{"formula": "Hf2FeCo3", "sg": "R-3m", "xc": "r2SCAN", "E_f [eV per atom]": -0.28}
{"formula": "Sr2FeTcO6", "sg": "I4/m", "xc": "r2SCAN+U", "E_f [eV per atom]": -2.46}
{"formula": "Y5SnSe5", "sg": "C2/m", "xc": "r2SCAN+rVV10", "E_f [eV per atom]": -1.93}
{"formula": "C14H8N6O2", "sg": "P21/c", "xc": "r2SCAN+rVV10", "E_f [eV per atom]": 0.08}
{"formula": "Cs3NaTh2Se6", "sg": "C2/m", "xc": "r2SCAN+rVV10", "E_f [eV per atom]": -1.83}
{"formula": "Eu2Hf2O7", "sg": "Fd-3m", "xc": "r2SCAN", "E_f [eV per atom]": -3.56}
{"formula": "RbLiAgBr3", "sg": "P21/m", "xc": "r2SCAN+rVV10", "E_f [eV per atom]": -1.36}
{"formula": "Hf2NiAg3", "sg": "P4mm", "xc": "r2SCAN", "E_f [eV per atom]": -0.10}
{"formula": "NaICl6", "sg": "C2/c", "xc": "r2SCAN+rVV10", "E_f [eV per atom]": -0.74}
{"formula": "PuGe3", "sg": "Pm-3m", "xc": "r2SCAN", "E_f [eV per atom]": -0.39}
{"formula": "RbOs3O9", "sg": "P6/mmm", "xc": "r2SCAN", "E_f [eV per atom]": -1.27}
{"formula": "CaY5S6", "sg": "C2/m", "xc": "r2SCAN", "E_f [eV per atom]": -2.29}
{"formula": "CePdGeH", "sg": "P4/nmm", "xc": "r2SCAN", "E_f [eV per atom]": -0.81}
{"formula": "Fe6Ga5", "sg": "C2/m", "xc": "r2SCAN", "E_f [eV per atom]": -0.11}
{"formula": "Rb3Li2PuF9", "sg": "P-3m1", "xc": "r2SCAN+U", "E_f [eV per atom]": -3.31}
{"formula": "La2Al2Ge3", "sg": "C2/m", "xc": "r2SCAN", "E_f [eV per atom]": -0.69}
{"formula": "TiGeSi", "sg": "Fdd2", "xc": "r2SCAN", "E_f [eV per atom]": -0.43}
{"formula": "LiGdS2", "sg": "I41/amd", "xc": "r2SCAN", "E_f [eV per atom]": -2.07}
{"formula": "KSbO(OH)4", "sg": "P-1", "xc": "r2SCAN", "E_f [eV per atom]": -1.40}
{"formula": "SrCaLa2", "sg": "P4mm", "xc": "r2SCAN", "E_f [eV per atom]": 0.05}
{"formula": "BaSb2S4", "sg": "P21/c", "xc": "r2SCAN+rVV10", "E_f [eV per atom]": -1.01}
{"formula": "Y2RhGa6", "sg": "P-3m1", "xc": "r2SCAN", "E_f [eV per atom]": -0.64}
{"formula": "Fr4Ag3Cl10", "sg": "I4/mmm", "xc": "r2SCAN+rVV10", "E_f [eV per atom]": -1.48}
{"formula": "KBa2AsO", "sg": "P4/mmm", "xc": "r2SCAN+rVV10", "E_f [eV per atom]": -1.70}
{"formula": "TaMnCoIr", "sg": "Pmmm", "xc": "r2SCAN", "E_f [eV per atom]": -0.38}
{"formula": "MgIn5Ga", "sg": "P4/mmm", "xc": "r2SCAN", "E_f [eV per atom]": -0.01}
{"formula": "SrAu4Te", "sg": "F-43m", "xc": "r2SCAN", "E_f [eV per atom]": -0.51}
{"formula": "Mn2NbV3(PO4)6", "sg": "P1", "xc": "r2SCAN+U", "E_f [eV per atom]": -2.57}
{"formula": "RhPdIn2", "sg": "P4/mmm", "xc": "r2SCAN", "E_f [eV per atom]": -0.53}
{"formula": "C10H12O2", "sg": "P-1", "xc": "r2SCAN+rVV10", "E_f [eV per atom]": -0.06}
{"formula": "AgInGe2O6", "sg": "C2/c", "xc": "r2SCAN", "E_f [eV per atom]": -1.50}
{"formula": "RbHgPuS3", "sg": "Cmcm", "xc": "r2SCAN+rVV10", "E_f [eV per atom]": -1.38}